First-principles data

compound  space group  case  experiment  method  remark  total magnetic moment per atom [μB per atom]
IrMn₂O₄  P2/m  -  -  vdW-DF-cx  -  1.3
Al₂CoFe₄  R3̄m  at p = 6 GPa  -  r²SCAN  -  1.5
Mn₂NdBaO₅  P4/mmm  -  -  r²SCAN  -  1.3
Pd₁₂Mn₃Ta  P4/mmm  -  -  r²SCAN  -  0.9
NiPdFe  Ama2  -  -  r²SCAN  -  1.3
Pb₃Cd₂ZnV  C2/m  at the lattice parameters of VZnCd₂Ga₃  -  r²SCAN  -  0.3
In₂Fe  Fddd  -  -  optB88-vdW  not the ground state  0.6
O3-CrLiO₂  -  alternating spin-up and spin-down (0001) planes  -  PBEsol+U  -  0.0
C10H8Cl2CuI2N2  P-1  +1.5% uniaxial strain along [100]  -  HSE06+D3(BJ)  -  0.0
Ag₂Sb₂MnSe₆  C2/c  -  -  HSE06  -  0.4
Mn₃Nb₂Ti  P4/mmm  [001] axis strained uniaxially by +3.6%  -  PBEsol  -  0.0
CuGdSi  P6₃/mmc  -  CuGdSi (AlB2 type, P6/mmm): saturation moment per atom = 2.3 μB  r²SCAN  -  2.4
Mn2SeTe  P3m1  on the lattice of Cd2SeTe  -  HSE06  -  2.5
Fe₅Ge  P3̄m1  magnetic ordering: ferromagnetic  -  LDA+SOC  -  1.6
elpasolite CoKCs₂F₆  -  -  -  LDA+U  -  0.4
Al₃MnNi₂Y₃  P6̄2m  -1.5% (0001) biaxial strain  -  PBEsol  -  0.3
VTaS₄  C2/m  -  -  LDA  -  0.2
Rb2MgMnF6  P4/mmm  +1.5% biaxial strain in the (001) plane, other dimensions held  -  LDA+U  not the ground state  0.5
Fe₂Al₂BaO₇  P6₃/m  at p = 4.5 GPa  -  r²SCAN+SOC  -  0.8
Sn₂Au₃Co₃  Pm  [010] axis strained uniaxially by +1%  -  HSE06  -  0.0
NiK₃O₂  P4₂/mnm  -1% (110) biaxial strain  -  PBEsol  -  0.2
Rh₇Mn  Fm3̄m  -  -  BEEF-vdW  -  0.0
Co₇Ni₂  Immm  +2% (100) biaxial strain  -  PBEsol  -  1.4
ZnNiPt₂  Pmmm  magnetic ordering: ferromagnetic  -  LDA  -  0.2